First-principles data

We ran r²SCAN+D3(BJ) on TaNbMoS5Se [No. 1] and found that its average distance between Nb and its 6 nearest neighbours is 2.483 Å.
When I on the Se site (I_Se) (site 2 of 4) in TiMo3Se8 [No. 187] (site fraction 1/24) is calculated with r²SCAN+D3(BJ), the energy of substitution is 1.44 eV.
When a neutral Au antisite on the Y site (Au_Y) in YAuBi2 [No. 123] (calculated in a cell of 32 atoms) is calculated with r2SCAN, the average outward displacement of the defect's nearest neighbors is -0.044 Å and the maximum host-atom displacement is 0.223 Å.
We ran r2SCAN on RhCu4Zn5(110) [No. 123] (8.3-Å-thick slab) and found that its density of electronic states g(E) within roughly 0.2 eV on either side of the Fermi level is 0.376 states/eV per atom.
When BaLaPd2Sb2 [No. 164] is calculated with MACE-MPA-0 (machine-learned potential), the bulk modulus B is 59 GPa.
When an isolated sheet of Ca2CdI6 [No. 162] (number of layers: 2) is calculated with TASK, the electron affinity χ is 3.13 eV.
We ran HSE06 on K2SBrCl5 [No. 107] and found that its effective mass of electrons is 0.51 m₀.
When ZrW2MoN2(110) [No. 99] (8.5-Å-thick slab) is calculated with rev-vdW-DF2 (remark: doubtful: it includes the strain energy of another functional's geometry), the surface formation energy is 2.14 J m⁻².
We ran HSE06 on the (110) surface of RuCoCu2 [P4/mmm] (3.5 Å film) and found that its calculated E_gap is 0.00 eV.
When the (010) surface of TiCo3Al2 [Cmmm] (18.3 Å film) is calculated with PBEsol, the density of electronic states g(E) within roughly 0.2 eV on either side of the Fermi level is 0.629 states/eV per atom, the spin polarisation near the Fermi level is 10.78 % and the largest atomic spin magnetic moment is 0.224 μB.
We ran r2SCAN on Zn6Te5Se [No. 23] and found that its effective mass of electrons is 0.09 m₀.
When Mg6Ir2Rh [P-3m1] is calculated with r2SCAN, the average volume per atom is 16.3 Å³ per atom.
We ran HSE06 on Ta5Cr(010) [No. 65] (13.6-Å-thick slab) (remark: doubtful: it includes the strain energy of another functional's geometry) and found that its surface formation energy is 2.59 J m⁻².
When FeTaNbO6 [Cm] is calculated with MACE-MPA-0 (machine-learned potential), the aggregate shear-wave velocity V_S is 2.731 km/s and the Θ_D (elastic) is 386.8 K.
We ran r2SCAN on YCoSi [No. 129] and found that its density of electronic states g(E) within roughly 0.4 eV on either side of the Fermi level is 0.684 states/eV per atom.
We ran r²SCAN+D3(BJ)-ATM on SnGeSSe3 [P21/m] and found that its average volume per atom is 24.2 Å³ per atom.
When SrZn3 [No. 12] is calculated with BEEF-vdW (remark: doubtful: it includes the strain energy of another functional's geometry), the formation energy is -0.20 eV/atom.
When the (010) surface of ScRhGe [Pnma] (6.2 Å film) is calculated with PET-OMat-S (machine-learned potential), the surface formation energy is 1.56 J m⁻².
We ran r2SCAN on the (100) surface of Ni2CuAl [I-4m2] (3.6 Å film) and found that its average nearest-neighbour interatomic distance is 2.394 Å, its height difference between the highest and lowest nuclei in the film is 2.154 Å and its minimum nearest-neighbour distance is 2.357 Å.
When Hf2N(001) [No. 58] (9.6-Å-thick slab) is calculated with SevenNet-0 (machine-learned potential), the surface formation energy is 1.75 J m⁻².
When P on the S site (P_S) in Cu2ZnGeS2Te2 [No. 5] (site fraction 1/8) is calculated with LDA, the calculated HOMO-LUMO gap is 0.000 eV.
We ran r²SCAN+rVV10 on SrCrO4(001) [No. 88] (12.3-Å-thick slab) and found that its ionisation energy is 7.29 eV.
When a sheet of Bi2STeI2 [Pm] (1 layer) is calculated with LDA, the calculated lowest direct bandgap is 1.658 eV.
When V2CoOs [No. 123] is calculated with LDA, the magnetization M is 0.51 μB per atom.